DFT results

scandium zinc oxide Sc2ZnO4 in Fd-3m, Ga(Zn), 1 in 4 by optPBE-vdW -> energy of substitution 0.99 eV
tantalum vanadium germanide Ta5V5Ge6 in Amm2, Ga(Ge) (site 2 of 4), 1 in 12 by PBEsol -> energy of substitution 0.36 eV
magnesium boride MgB4 in Pnma, N(B) (4-fold site), 1 in 32 by r2SCAN -> energy of substitution 1.23 eV
phi-Mn3Al10, Co(Al) (12-fold site), 1 in 20 by PBEsol -> energy of substitution -0.08 eV
NaGeSbO5 in C2/c, S(O) (site 2 of 3), 1 in 20 by r2SCAN+D3(BJ) (remark: doubtful: it includes the strain energy of another functional's geometry) -> energy of substitution 3.11 eV
B11 TiAu in P4/nmm, Mg substituting for Au, 1 in 16 by r2SCAN+SOC (remark: doubtful: it includes the strain energy of another functional's geometry) -> energy of substitution 0.78 eV
yttrium gallium nitride Y7Ga3N2 in P2/m, Cd(Ga) (16-fold site), 1 in 6 by r2SCAN -> energy of substitution 0.56 eV
kesterite Cu2ZnGeS4 in I-4, Mn(Zn), 1 in 5 by r2SCAN -> energy of substitution -0.26 eV
ordered Mg0.25Cd0.75Se in P-43m, Bi(Se), 1 in 16 by PBEsol -> energy of substitution 2.89 eV
SrLaAg10 intermetallic in Pmmm, Au(Ag) (site 2 of 5), 1 in 20 by r2SCAN+SOC (remark: doubtful: it includes the strain energy of another functional's geometry) -> energy of substitution -0.51 eV
LaCuIn intermetallic in P31m, Pb(In), 1 in 9 by PBEsol+D3(BJ) (remark: doubtful: it includes the strain energy of another functional's geometry) -> energy of substitution 0.11 eV
RuPt2NiAl4 intermetallic in I4/mmm, Ag(Ni), 1 in 4 by PBEsol -> energy of substitution 1.11 eV
chalcopyrite CuBS2, Te(B), 1 in 8 by HSE06 (remark: doubtful: it includes the strain energy of another functional's geometry) -> energy of substitution 4.47 eV
lithium barium tantalum oxide LiBa3Ta2O9 in P-3m1, Ru(Ta), 1 in 6 by MACE-MPA-0 (machine-learned potential) -> energy of substitution 6.48 eV
CaAuP in P63/mmc, Sn substituting for P, 1 in 8 by MS2 (remark: doubtful) -> energy of substitution 0.83 eV
stannite Cu2ZnGeSe4 in I-42m, Sn substituting for Se, 1 in 16 by PBEsol -> energy of substitution 1.74 eV
Cu3Au-type MnNi3, Zn(Mn), 1 in 8 by HSE06 (remark: doubtful: it includes the strain energy of another functional's geometry) -> energy of substitution 0.57 eV
titanium boride Ti3B4 in C2/m, Cl(B) (9-fold site), 1 in 20 by PBEsol -> energy of substitution 2.92 eV
ordered AgGaSe1.5Te0.5 in C2, Sb(Se) (site 1 of 2), 1 in 12 by LDA (remark: doubtful: it includes the strain energy of another functional's geometry) -> energy of substitution 1.40 eV
Ta3Ni intermetallic in Pm-3n, Au(Ni), 1 in 8 by optPBE-vdW -> energy of substitution 0.20 eV
cadmium mercury sulfide CdHg2S3 in C2, Ga(Hg), 1 in 8 by vdW-DF-C09 (remark: doubtful: it includes the strain energy of another functional's geometry) -> energy of substitution -0.59 eV
huntite-type TbAl3B4O12, Cl(O) (site 1 of 3), 1 in 24 by MACE-MPA-0 (machine-learned potential) -> energy of substitution 5.12 eV
ADP (H6PNO4) in I-42d, Si(P), 1 in 4 by mBEEF (remark: doubtful: the cell's symmetry or starting geometry may have kept it from a lower structure) -> energy of substitution 0.62 eV
Zr2TiMo3N6 in P312, P substituting for N, 1 in 18 by r2SCAN (remark: doubtful: the cells may differ in a second way, such as a distortion that only some of them made, so their differences needn't come from the stated change) -> energy of substitution 2.13 eV
ordered In0.5Ga0.5P0.75As0.25 in Amm2, Al(In), 1 in 8 by r2SCAN+rVV10 -> energy of substitution -0.73 eV
Ta3W3Mo in R3m, Cr substituting for Mo, 1 in 4 by MACE-MPA-0 (machine-learned potential) -> energy of substitution 0.63 eV
cesium potassium gold antimonide CsK2Au3Sb2 in R-3m, Rb(Cs), 1 in 4 by r2SCAN -> energy of substitution 0.14 eV
L12 TiIr3 in Pm-3m, In(Ir), 1 in 24 by HSE06 -> energy of substitution 0.74 eV
Sc9ZrAl2 intermetallic in P4/mmm, Ge(Al), 1 in 4 by r2SCAN+SOC (remark: doubtful: it includes the strain energy of another functional's geometry) -> energy of substitution -0.57 eV
lithium zinc aluminum oxide LiZn2AlO4 in I-42m, Si(Al), 1 in 5 by PBEsol (remark: doubtful) -> energy of substitution 1.07 eV
BSeS in P-1, Sb(Se), 1 in 12 by HSE06+D3(BJ) -> energy of substitution 1.37 eV
Li3Tl intermetallic in Fm-3m, Ge(Tl), 1 in 8 by r2SCAN+SOC (remark: doubtful: it includes the strain energy of another functional's geometry) -> energy of substitution -0.28 eV